Calculated properties

formula, space group, system, method, remark, result
Ti3AlC(001)/monoclinic HfO2(001)/Ti3AlC(001), -, Al atom (bonded to 1 O at 1.90 Å and 7 Ti at 2.73 to 3.10 Å; in the electrode's outer plane) in a stack, PBEsol ΔSCF on r²SCAN geometries, atoms' shifts narrowly missed their lab check; one small model of the interface; the stack's own moments are left out; the frozen core made Al's shifts 12% off in test molecules, "relative Al 2p binding energy (mean line inside the electrode set to zero) 0.69 eV; Al 2p core-level shift in the initial-state approximation, referenced to the mean line inside the electrode 0.68 eV; core-hole screening contribution to the Al 2p binding energy shift from the average line position inside the electrode 0.01 eV"
"one W atom in Ta(110) (substitutional site, top surface layer)", -, -, r²SCAN+rVV10 on rescaled rev-vdW-DF2 geometries, the same calculation in rev-vdW-DF2 missed its lab check on pure metals, formation energy of substitutional W on the Ta site (referenced to the elemental solids) 0.22 eV; segregation energy relative to the equivalent site 4.6 Å below the surface (negative if this site is favored) 0.43 eV
β-N4Si3, No. 176, Mg_Si, r²SCAN, the spin is unsure, no. of unpaired electrons for defect charge 0 2; no. of unpaired electrons for defect charge -1 1; no. of unpaired electrons for defect charge -2 0.0; Mg local moment for q = -1 (PAW sphere) 0.00 μ_B
"near-interfacial V_O in model 2 of an amorphous SiO2/InGaZnO4 bilayer, both layers amorphous", -, "1.8 Å into the amorphous SiO2 from interface 1, total charge 0, reaction: Si-Si + H2 → Si-H + H-Si", HSE06, one path at one site in one model; may include a change elsewhere in the stack; not checked against measurements, "formation energy of the initial state from the neutral site and gas-phase H2 0.17 eV; transition-state energy relative to the isolated neutral site and gas-phase H2 1.78 eV; FS energy referenced to the separated reactants, neutral site and gas-phase H2 -1.63 eV"